| Compound | Case | Theory | Remark | Energy relative to the wurtzite film [meV per formula unit] |
|---|---|---|---|---|
| layered hexagonal (held flat) Al0.67Sc0.33N with La on 16.7% of the cation sites | clamped to the wurtzite phase's (0001) plane at +1% biaxial strain, one quasi-random Al24Sc16La8N48 cell | DFT-LDA | not checked against measurements | 176.6 |
| GaN in the flat-layer P6_3/mmc-type hexagonal structure (planarity imposed), 8.33% of cation sites occupied by B | Ga44B4N48 SQS supercell, one configuration, coherent with wurtzite (0001) at -3% biaxial strain | DFT-LDA | not checked against measurements | 580.7 |
| Al0.67Sc0.33N in the flat-layer P6_3/mmc-type hexagonal structure (planarity imposed), 16.7% of cation sites occupied by B | Al24Sc16B8N48 SQS supercell, one configuration, coherent with wurtzite (0001) at +3% biaxial strain | DFT (r2SCAN) | not checked against measurements | 166.0 |
| AlN in the flat-layer P6_3/mmc-type hexagonal structure (planarity imposed), 16.7% of cation sites occupied by Gd | Al40Gd8N48 SQS supercell, one configuration, coherent with wurtzite (0001) at -1% biaxial strain | DFT-LDA | not checked against measurements | 468.1 |
| Al0.67Sc0.33N in the flat-layer P6_3/mmc-type hexagonal structure (planarity imposed), 16.7% of cation sites occupied by Ga | Al24Sc16Ga8N48 SQS supercell, one configuration, coherent with wurtzite (0001) at +1% biaxial strain | r²SCAN+rVV10 | not checked against measurements | 206.2 |
| layered hexagonal (held flat) GaN with In on 33.3% of the cation sites | clamped to the wurtzite phase's (0001) plane at +2% biaxial strain, one quasi-random Ga32In16N48 cell | DFT-LDA | not checked against measurements | 428.4 |
| Al0.75Sc0.25N in the flat-layer P6_3/mmc-type hexagonal structure (planarity imposed), 8.33% of cation sites occupied by La | Al32Sc12La4N48 SQS supercell, one configuration, coherent with wurtzite (0001) at -2% biaxial strain | DFT (PBEsol) | not checked against measurements | 419.5 |
| GaN in the flat-layer P6_3/mmc-type hexagonal structure (planarity imposed), 33.3% of cation sites occupied by Sc | Ga32Sc16N48 SQS supercell, one configuration, coherent with wurtzite (0001) at +3% biaxial strain | DFT-LDA | not checked against measurements | 159.6 |